CuPt-ordered GaP0.5As0.5 by PET-OMat-S (machine-learned potential) -> cell volume per atom 22.3 A^3/atom
orthorhombic PbZrSrBaO6 in #25, cell parameters taken from BaSrTiPbO6 by HSE03 -> computed band gap 3.26 eV
orthorhombic B3As2Sb in #44 by HSE06@PBE -> computed band gap 1.43 eV
tetragonal IrCoSi2 in #123 by GGA-PBEsol -> ΔHf -0.46 eV atom⁻¹
monoclinic Ni3Pt2Co3 in #6, uniaxial strain ε = +1.5% along [010] by GGA-PBEsol -> cell volume per atom 12.0 A^3/atom
monoclinic AgMo7 in #12, (001) in-plane biaxial strain of +1% by PET-OMat-S (machine-learned potential) -> cell volume per atom 16.1 A^3/atom
glaserite K1.5Na0.5SO4, (10-10) in-plane biaxial strain of +1.2% by GGA-PBEsol (remark: without LO-TO splitting) -> highest-frequency Γ mode without LO–TO splitting 1155 cm⁻¹
ZnSiN2 in R3m by PBEsol+D3(BJ) -> computed band gap 0.85 eV